First-principles data

Q: What does PBE+D3(BJ) give for a neutral S vacancy in CdHgSTe in P3m1 (36-atom cell, from the pure elements) (remark: doubtful: it includes the strain energy of another functional's geometry)?
A: The ΔEf is 2.2 eV.

Task: estimate the GGA-PBE result for a nanosheet of germanium selenide (remark: doubtful).
Answer: cell parameter along the b axis 4.295 Å

Task: estimate the GGA-PBEsol result for a substitutional Mo impurity at the Nb site (Mo(Nb)) in CuNbO3 in No. 167 (1 in 8).
Answer: substitution energy E_sub 2.7 eV

Q: What does r²SCAN give for a substitutional Bi impurity at the Sn site (Bi(Sn)) in SnGe2O6 in No. 15 (1 in 4)?
A: The unit cell dimension a is 10.06 Å, the cell parameter along the b axis is 9.152 Å, the lattice parameter c is 5.604 Å, the avg. dopant–NN distance (6 neighbors) is 2.247 Å and the volume change per atom is 1.788 %.

Q: What does GGA-PBEsol give for Mg substituting for Ti in TiSi in Cmmm (1 in 16)?
A: The DOS within ~0.4 eV of EF is 0.602 states/eV per atom.

Q: What does LAK give for SnSi5Ge3C3 in No. 6 (remark: doubtful: it includes the strain energy of another functional's geometry)?
A: The E_f is 0.4 eV per atom.

Q: What does GGA-PBEsol give for the InBP2 (11-20) surface in No. 160 (5.4 Å film) (remark: doubtful: it includes the strain energy of another functional's geometry)?
A: The E_surf is 0.2 J/m2.

Q: What does PBE0 give for a substitutional C impurity at the N site (C(N)) (site 2 of 2) in β-germanium nitride (12.5% C) (remark: doubtful)?
A: The computed largest energy gap near the Fermi level is 0.900 eV, the total spin magnetic moment of the cell is 0.200 μ_B and the maximum local spin moment is 0.100 μ_B.

Task: estimate the rev-vdW-DF2 result for a nanosheet of SnGe3Se4 in No. 11 (2 layers).
Answer: electron affinity χ 3.9 eV

Measurements on PbS (Fm-3m) find a = 5.936 Å (cubic, 299 K) and a density of 7.58 g/cm³ (galena).
Q: What does r²SCAN give for galena (PbS) in Fm-3m?
A: The unit cell dimension a is 5.979 Å, the calculated density is 7.435 g/cm^3, the average nearest-neighbor distance is 2.990 Å and the mean nearest-neighbour (NN) distance of lead for a coordination number of 6 is 2.990 Å.

Q: What does GGA-PBEsol give for the neutral Zn vacancy (V(Zn)) in stannite-type copper zinc germanium sulfide (32-atom cell) (remark: doubtful: the moment doesn't fit the electron count, so bands are partly filled on this k-mesh)?
A: The total spin magnetic moment of the cell is 0.725 μ_B and the maximum local spin moment is 0.042 μ_B.

Task: estimate the LDA result for a nanosheet of BaPbSn2F8 in No. 12 (1 layer).
Answer: computed smallest valence-to-conduction band gap at the same k-point 4.350 eV

Task: estimate the RPBE result for the Mg2CdZnS4 (11-20) surface in No. 156 (4.0 Å film).
Answer: electron affinity χ 2.9 eV

Task: estimate the HSE result for Ca2TiMn2O8 in C2/m (remark: doubtful: it includes the strain energy of another functional's geometry).
Answer: Ca2Mn3O8–Ca2Ti3O8 mixing energy (C2/m endmembers as reference) 19.96 meV/atom

Task: estimate the GGA-PBEsol result for Mg3ZnSe4 in R-3m.
Answer: E_f -1.0 eV per atom

Task: estimate the SevenNet-l3i5 (machine-learned potential) result for the TlInP2 (11-20) surface in No. 160 (8.5 Å film).
Answer: E_surf 0.4 J/m2